Calculated properties

| compound | method | remark | defect formation energy in the neutral charge state, Ti-rich limit, bulk bcc Nb as the Nb reservoir [eV] | defect formation energy in the neutral charge state, S-rich limit, bulk bcc Nb as the Nb reservoir [eV] |
|---|---|---|---|---|
| substitutional Nb on the Ti site in freestanding TiS3 monolayer | rev-vdW-DF2 | a lower bound, as the guest's own compounds aren't counted; not checked against measurements | 0.65 | -3.51 |